Computed values

| Formula | Symmetry | Case | Theory | Result |
|---|---|---|---|---|
| AgSnSb | P3m1, #156 | - | DFT (LDA) | near-Fermi-level density of states (DOS, window half-width ≈ 0.2 eV) 0.473 states/eV per atom; Fermi velocity averaged over the Fermi surface 9.934 10⁵ m/s |
| MoV2S6 | R-3 | - | hybrid DFT (HSE06) | near-Fermi-level density of states (DOS, window half-width ≈ 0.2 eV) 0.453 states/eV per atom |
| NbTi₂AlB | P4/mmm, #123 | at the lattice parameters of HfTi₂AlB | MS-B86bl | near-Fermi-level density of states (DOS, window half-width ≈ 0.2 eV) 0.646 states/eV per atom |
| LaZrN2 | R-3m | - | optB86b-vdW | near-Fermi-level density of states (DOS, window half-width ≈ 0.2 eV) 0.271 states/eV per atom; Fermi velocity averaged over the Fermi surface 7.253 10⁵ m/s |
| Ta₄NbCN₄ | P3m1, #156 | - | DFT (r2SCAN) | near-Fermi-level density of states (DOS, window half-width ≈ 0.2 eV) 0.280 states/eV per atom |
| La2Ru4ZnSn3 | P-4m2 | - | r2SCAN+SOC | near-Fermi-level density of states (DOS, window half-width ≈ 0.2 eV) 0.446 states/eV per atom |
| IrAuIn₂ | Pmmm, #47 | - | BLYP | near-Fermi-level density of states (DOS, window half-width ≈ 0.2 eV) 0.406 states/eV per atom; Fermi velocity averaged over the Fermi surface 6.965 10⁵ m/s |
| ZrNiAuAl | P6̄m2, #187 | - | DFT (PBEsol) | near-Fermi-level density of states (DOS, window half-width ≈ 0.2 eV) 0.486 states/eV per atom; modulus of rigidity (Hill average) 70.95 GPa; Young's modulus (Voigt–Reuss–Hill average) 185.3 GPa; elastic stiffness coefficient c11 250.3 GPa; elastic stiffness coefficient c12 122.4 GPa; elastic stiffness coefficient c13 96.03 GPa |